## diamond-cubic Ge (space group Fd-3m), C on Ge's site next to N on Ge's site, at the measured lattice, charge 0, spin 1/2, about C3v symmetry, nucleus: Ge with 4 Ge at 2.45 Å, 7.51 Å from the atom with the most spin, mean of 3 alike
DD-PBE0 on HSE06 geometries results
∫(ρ↑ − ρ↓) dV over the atom's Voronoi cell: 0.007 electrons